DFT-PBEsol run on TiZr2Cu (P4mm, tetragonal), fixed TiMo2Cu cell finished: density of states within about 0.2 eV of the Fermi level = 1.047 states/eV per atom, mean Fermi velocity = 3.163 10⁵ m/s
TASK run on ordered HgSe0.8Te0.2 (Immm, orthorhombic), fixed Sn5Se4Te cell (remark: doubtful) finished: density of states within about 0.2 eV of the Fermi level = 0.536 states/eV per atom
r²SCAN-L run on Ag2Cu3NiSn2 (Pm, monoclinic) finished: density of states within about 0.2 eV of the Fermi level = 0.349 states/eV per atom
DFT-PBEsol run on Co4PtRh3 (R3m, rhombohedral), fixed Co4PtMn3 cell finished: density of states within about 0.2 eV of the Fermi level = 1.186 states/eV per atom, spin polarisation near the Fermi level = -12.65 %, largest spin moment on one atom = 1.626 μB
DFT-HSE06 run on Ir3Pd5 (P4/mmm) finished: density of states within about 0.2 eV of the Fermi level = 0.899 states/eV per atom
DFT-PBEsol run on RuVO3 (R-3) (remark: doubtful: the average over energy may be far from the value at the Fermi level itself, and can even change the other way) finished: density of states within about 0.2 eV of the Fermi level = 0.621 states/eV per atom, spin polarisation near the Fermi level = 70.29 %
DFT (LDA) run on Ni7Al (I4/mmm, tetragonal) finished: density of states within about 0.2 eV of the Fermi level = 1.375 states/eV per atom, spin polarisation near the Fermi level = -61.83 %, largest spin moment on one atom = 0.449 μB
r²SCAN-L run on Rh3Au (Cmmm, orthorhombic) finished: density of states within about 0.2 eV of the Fermi level = 1.744 states/eV per atom, mean Fermi velocity = 3.010 10⁵ m/s
vdW-DF-C09 run on Ga4BAs4Sb (R3m, rhombohedral) finished: density of states within about 0.2 eV of the Fermi level = 0.048 states/eV per atom
DFT-PBEsol run on Au5Zn3 (P4/mmm, tetragonal) finished: density of states within about 0.2 eV of the Fermi level = 0.236 states/eV per atom
DFT-r2SCAN run on CsKWBr6 (F-43m) (remark: doubtful: a missing or small moment may come from starting with too little spin, or none) finished: density of states within about 0.2 eV of the Fermi level = 1.270 states/eV per atom
optB86b-vdW run on TaCo4Si5 (P4/mmm, tetragonal) finished: density of states within about 0.2 eV of the Fermi level = 0.643 states/eV per atom
DFT-HSE06 run on TiAgB (P-3m1, trigonal) finished: density of states within about 0.2 eV of the Fermi level = 0.285 states/eV per atom
DFT-r2SCAN run on WPtSe2Te2, freestanding sheet finished: density of states within about 0.2 eV of the Fermi level = 0.391 states/eV per atom
DFT-HSE06 run on ZnNi5 (R32) (remark: doubtful: the run may have ended in a false, metastable or unconverged electronic or spin state) finished: density of states within about 0.2 eV of the Fermi level = 0.433 states/eV per atom, spin polarisation near the Fermi level = -42.37 %, largest spin moment on one atom = 0.868 μB
DFT-r2SCAN run on CrCo2 (Cm, monoclinic), under 12 GPa (remark: doubtful) finished: density of states within about 0.2 eV of the Fermi level = 0.998 states/eV per atom, spin polarisation near the Fermi level = -12.04 %, largest spin moment on one atom = 1.277 μB
WC run on MnNi6Ga (P4/mmm, tetragonal), ε_[001] = -0.8%, uniaxial finished: density of states within about 0.2 eV of the Fermi level = 0.906 states/eV per atom, spin polarisation near the Fermi level = -19.48 %, largest spin moment on one atom = 2.968 μB
revTPSS run on Hf4CN3 (Cmmm, orthorhombic) finished: density of states within about 0.2 eV of the Fermi level = 0.264 states/eV per atom
HISS run on TiMoPbC (P6_3mc, hexagonal) finished: density of states within about 0.2 eV of the Fermi level = 0.239 states/eV per atom
DFT-HSE06 run on LuZrSi2 (Amm2, orthorhombic), fixed YLuSi2 cell (remark: doubtful: differences from other cells or methods may come from unequal k-meshes, smearings or other settings) finished: density of states within about 0.2 eV of the Fermi level = 0.369 states/eV per atom
DFT-r2SCAN run on CuZn7 (Fm-3m, cubic) finished: density of states within about 0.2 eV of the Fermi level = 0.293 states/eV per atom
DFT-r2SCAN run on LuAgP2 (P4/nmm, tetragonal) finished: density of states within about 0.2 eV of the Fermi level = 0.244 states/eV per atom
optPBE-vdW run on Y2NiAl4Ge2 (I4/mmm, tetragonal) finished: density of states within about 0.2 eV of the Fermi level = 0.362 states/eV per atom
HSE03 run on ScAgGe2 (P4/nmm) finished: density of states within about 0.2 eV of the Fermi level = 0.416 states/eV per atom